Q: What does DD-RSH-CAM give for a vacancy on the N sublattice (V_N) in triclinic C8H14ClGaN6S2 (P-1) (Wyckoff 2i, at 0.2 0.93 0.91 in direct coordinates) (remark: further charges may be stable)?
A: The donor level (+/0) above Ev is 1.16 eV and the donor level (+/0) below Ec is 2.37 eV.